compound & symmetry & case & method & remark & result \\
\hline
cubic AuAl2 & Fm-3m, No. 225 & potassium substitutional on gold & DFT-r2SCAN & - & partial charge on potassium from Bader analysis 0.65 e; μ(K) 0 μ_B; defect relaxation volume 16.3 Å³; minimum K-Al distance 2.97 Å; minimum K-Au distance 3.11 Å \\
Ir & Fm-3m & K migration by the vacancy mechanism, on Ir's site, paired with a vacancy of Ir & DFT-r2SCAN & - & Bader charge of K in the lowest-energy configuration 0.58 e; μ(K) in the lowest-energy state 0 μ_B; relaxation volume Ω_rel of the lowest-energy state 2.7 Å³; shortest K-Ir distance in the lowest-energy state 2.64 Å \\
tetragonal W2N & I41/amd, No. 141 & potassium substitutional on tungsten & DFT-r2SCAN & - & partial charge on potassium from Bader analysis 0.54 e; μ(K) 0 μ_B; defect relaxation volume 9.5 Å³; minimum K-N distance 2.32 Å; minimum K-W distance 2.91 Å \\
cubic ZrC & Fm-3m, No. 225 & potassium diffusing by the vacancy mechanism, substituting for Zr, as a complex with a vacant Zr site & DFT-r2SCAN & - & Bader charge of K in the lowest-energy configuration 0.64 e; μ(K) in the lowest-energy state 0 μ_B; relaxation volume Ω_rel of the lowest-energy state 3.6 Å³; shortest K-C distance in the lowest-energy state 2.61 Å; shortest K-Zr distance in the lowest-energy state 3.15 Å \\
TiN & Fm-3m & K on Ti's site & DFT-r2SCAN & - & partial charge on potassium from Bader analysis 0.59 e; μ(K) 0 μ_B; defect relaxation volume 9.8 Å³; minimum K-N distance 2.31 Å \\
K atom dissolved interstitially in amorphous Cu50Zr50 & - & atom relaxed after insertion at the largest voids, unweighted mean over sites & DFT-r2SCAN & a learned potential made the glass & Bader partial charge of potassium at the transition state of the lowest-activation-energy hop 0.51 e; Bader volume of K at the saddle point of the lowest-barrier hop 16.0 Å³; μ(K) at the saddle point, lowest-barrier hop 0 μ_B; K nearest-neighbor distance in the transition state of the easiest hop 2.73 Å \\